Fe<sub>4</sub>Nb (I4/mmm, tetragonal) by TM → N(E) within ~0.2 eV of E<sub>F</sub> 0.669 states/eV per atom, spin polarization near the Fermi level 19.09 %, maximum atom-resolved spin moment 2.498 μ_B